## scandium aluminum fluoride (ScAlF₆) (space group Fm3̄m), fixed YAlF₆ cell
r²SCAN+D3(BJ) results
static εr: 8

## MgCsSbBr₆ (space group P312)
r²SCAN+D3(BJ) results
static εr: 9

## In₄S₄TeSe (space group Imm2)
DFT (r2SCAN) results
static εr: 8

## rubidium aluminum sulfide (RbAlS₂) (space group Ama2)
SG4 results
static εr: 9